Simulation summary

SrLa8 [No. 139] by r2SCAN => number of electrons in occupied 5d states per La atom 2.4, normalized first moment of the occupied La 5d projected density of states about EF -0.84 eV, number of electrons in occupied 4f states per La atom 0.1, normalized first moment of the occupied La 4f projected density of states about EF -0.56 eV
La6CoRhPt2 [R3] by r2SCAN => number of electrons in occupied 5d states per La atom 2.1, normalized first moment of the occupied La 5d projected density of states about EF -2.06 eV, number of electrons in occupied 4f states per La atom 0.2, normalized first moment of the occupied La 4f projected density of states about EF -2.01 eV, number of electrons in occupied 3d states per Co atom 8.0, normalized first moment of the occupied Co 3d projected density of states about EF -1.45 eV
K2CoWO2(PO4)2 [P41212] by r2SCAN+U => number of electrons in occupied 3p states per K atom 6.0, band center ε_3p − E_VBM of occupied K states -12.01 eV, number of electrons in occupied 3d states per Co atom 7.2, band center ε_3d − E_VBM of occupied Co states -2.13 eV, number of electrons in occupied 5d states per W atom 3.0, band center ε_5d − E_VBM of occupied W states -5.10 eV
LaRh2Zn2B [P4/mmm] by r2SCAN => number of electrons in occupied 5d states per La atom 2.4, normalized first moment of the occupied La 5d projected density of states about EF -2.53 eV, number of electrons in occupied 4f states per La atom 0.2, normalized first moment of the occupied La 4f projected density of states about EF -1.83 eV, number of electrons in occupied 4d states per Rh atom 8.4, normalized first moment of the occupied Rh 4d projected density of states about EF -3.12 eV
LaRhF6 [No. 225] by r2SCAN => number of electrons in occupied 2p states per F atom 5.5, band center ε_2p − E_VBM of occupied F states -4.16 eV
YAg2SnCl8 [P2/m] by r2SCAN+rVV10 => number of electrons in occupied 3p states per Cl atom 5.5, normalized first moment of the occupied Cl 3p projected density of states about EF -3.61 eV
Sc2(SeO3)3·3H2O [No. 161] by r2SCAN => number of electrons in occupied 3d states per Sc atom 1.1, band center ε_3d − E_VBM of occupied Sc states -3.00 eV, number of electrons in occupied 1s states per H atom 0.4, band center ε_1s − E_VBM of occupied H states -7.14 eV, number of electrons in occupied 4p states per Se atom 2.1, band center ε_4p − E_VBM of occupied Se states -4.38 eV
Sc3InS6 [No. 146] by r2SCAN => number of electrons in occupied 3d states per Sc atom 1.5, number of electrons in occupied 5s states per In atom 0.9, band center ε_5s − E_VBM of occupied In states -6.23 eV, number of electrons in occupied 5p states per In atom 1.5, number of electrons in occupied 3p states per S atom 4.8, band center ε_3p − E_VBM of occupied S states -2.00 eV
Zr2TiPd4As4 [Pm] by r2SCAN => number of electrons in occupied 4d states per Zr atom 3.1, normalized first moment of the occupied Zr 4d projected density of states about EF -2.93 eV, number of electrons in occupied 3d states per Ti atom 2.8, normalized first moment of the occupied Ti 3d projected density of states about EF -2.18 eV, number of electrons in occupied 4d states per Pd atom 9.2, normalized first moment of the occupied Pd 4d projected density of states about EF -3.70 eV
Rb2UPuSe4 [No. 10] by r2SCAN+rVV10 => number of electrons in occupied 5f states per Pu atom 5.4, normalized first moment of the occupied Pu 5f projected density of states about EF -1.18 eV, number of electrons in occupied 4p states per Se atom 4.7, normalized first moment of the occupied Se 4p projected density of states about EF -3.38 eV
Ni14CuAs [No. 38] by r2SCAN => number of electrons in occupied 4p states per As atom 3.8, normalized first moment of the occupied As 4p projected density of states about EF -5.91 eV
Cd2Al2Se5 [P21] by r2SCAN+rVV10 => number of electrons in occupied 4d states per Cd atom 10, band center ε_4d − E_VBM of occupied Cd states -7.76 eV, number of electrons in occupied 3p states per Al atom 1.7, number of electrons in occupied 4p states per Se atom 4.8, band center ε_4p − E_VBM of occupied Se states -2.00 eV